Simulation summary

Crystal  Symmetry  Method  DOS within ~0.4 eV of E$_{F}$ [states/eV per atom]
Hf$_{3}$W$_{2}$Se$_{9}$Te  #156  rVV10  0.338